Calculations on a Mg2ZrRh(100) slab (#139) (film thickness 8.6 Å) with HISS yield an E_vac − E_F of 3.69 eV.
With HSE12, we obtain for a V4Rh5(100) slab (#139) (film thickness 8.0 Å) an E_vac − E_F of 4.16 eV.
With DFT-PBEsol, we obtain for an IrCo2(100) slab (#12) (film thickness 8.9 Å) an E_vac − E_F of 5.13 eV.
With DFT (r2SCAN), we obtain for a Ti5MnRh4(110) slab (#123) (film thickness 6.3 Å) (remark: doubtful) an E_vac − E_F of 4.21 eV.
With hybrid DFT (HSE06), we obtain for a Pd5Ni(110) slab (#123) (film thickness 7.7 Å) an E_vac − E_F of 4.88 eV.
Calculations on a (100) film of MgLa2P2 (about 12 Å thick (on the ordered crystal's own axes), with Y for the outermost La) with optPBE-vdW yield an E_vac − E_F of 3.14 eV.
With r2SCAN+rVV10, we obtain for a sheet of MnCo2Se6 (C2/m) (1 layer) an E_vac − E_F of 5.66 eV.
With hybrid DFT (HSE06), we obtain for a (10-10) film of Hf2Ni4ZnGa (about 10 Å thick, with Co for the outermost Ni) (remark: doubtful) an E_vac − E_F of 3.70 eV.
Calculations on a La5Ir2Zn5(100) slab (#12) (film thickness 17.2 Å) with BLYP yield an E_vac − E_F of 1.52 eV.
Calculations on a (110) film of Ir2CoGe4 (about 10 Å thick (on the ordered crystal's own axes)) with DFT (r2SCAN) yield an E_vac − E_F of 4.79 eV.
Calculations on a Ti4Nb2CN5(100) slab (#12) (film thickness 13.6 Å) with DFT (r2SCAN) yield an E_vac − E_F of 3.17 eV.
Calculations on a FeIr4Rh3(010) slab (#12) (film thickness 4.0 Å) with DFT (r2SCAN) (remark: doubtful) yield an E_vac − E_F of 4.64 eV.
Calculations on a Mg3YZn3(0001) slab (#176) (film thickness 4.5 Å) with DFT-PBEsol yield an E_vac − E_F of 3.99 eV.
Calculations on a RhNi3(111) slab (#221) (film thickness 4.1 Å) with DFT-PBEsol yield an E_vac − E_F of 5.19 eV.
With DFT-PBEsol, we obtain for the (110) surface of CrCo5Al4 (P4/mmm) (4.0 Å film) an E_vac − E_F of 4.83 eV.
With DFT (r2SCAN), we obtain for a CaRu2CP(100) slab (#63) (film thickness 5.7 Å) an E_vac − E_F of 3.96 eV.
With SOGGA, we obtain for a (11-20) slab of SrSn2Ge2 (thickness t ≈ 10 Å (ordered-cell indices), In substitution at the outermost Sn sites) an E_vac − E_F of 3.57 eV.
Calculations on a beta-cobalt(111) slab (film thickness 10.0 Å) with PBEsol+SOC yield an E_vac − E_F of 5.18 eV. As measured, Co (fcc, Fm-3m) has a work function of 5 eV.
Calculations on the (010) surface of TaNi4Ga (C2/m) (15.5 Å film) with HSEsol yield an E_vac − E_F of 4.74 eV.
Calculations on a NbW5Mo4(110) slab (#123) (film thickness 6.7 Å) with hybrid DFT (HSE06) yield an E_vac − E_F of 4.82 eV.
Calculations on a titanium(10-11) slab (#191) (film thickness 11.4 Å) with DFT (r2SCAN) yield an E_vac − E_F of 4.02 eV. As measured, Ti (P63/mmc) has a work function of 4.1 eV (photoelectric).
With rMS-RPBEl, we obtain for a Hf2ZrC3(100) slab (#139) (film thickness 9.8 Å) an E_vac − E_F of 2.97 eV.
With DFT-PBEsol, we obtain for the (100) surface of TaNbC2 (P4/nmm) (9.4 Å film) an E_vac − E_F of 4.00 eV.
With DFT-PBEsol, we obtain for a (10-10) slab of TiCoGe (thickness t ≈ 10 Å (ordered-cell indices), Mo substitution at the outermost Co sites) an E_vac − E_F of 4.26 eV.
With DFT (LDA), we obtain for a MgSc4AgZn2(11-20) slab (#166) (film thickness 4.8 Å) an E_vac − E_F of 3.21 eV.
Calculations on the (001) surface of Zr2Ni7 (C2/m) (6.0 Å film) with hybrid DFT (HSE06) yield an E_vac − E_F of 4.81 eV.
Calculations on a TaSiC2(010) slab (#8) (film thickness 4.9 Å) with r2SCAN+SOC yield an E_vac − E_F of 4.50 eV.
With DFT (LDA), we obtain for a (100) slab of Pt2ZnGa2 (thickness ≈ 14 Å, indices referred to the ordered cell) an E_vac − E_F of 4.96 eV.
Calculations on a Ti6MoCo5(010) slab (#65) (film thickness 18.8 Å) with vdW-DF-C09 yield an E_vac − E_F of 3.84 eV.
Calculations on a HfRhAs(10-10) slab (#189) (film thickness 22.9 Å) with hybrid DFT (HSE06) yield an E_vac − E_F of 3.68 eV.
With HISS, we obtain for a Ge5Si3C2(010) slab (#44) (film thickness 3.6 Å) an E_vac − E_F of 4.39 eV.
Calculations on the (100) surface of Sr2IrNiO6 (I4/m) (8.2 Å film) with DFT (r2SCAN) yield an E_vac − E_F of 5.03 eV.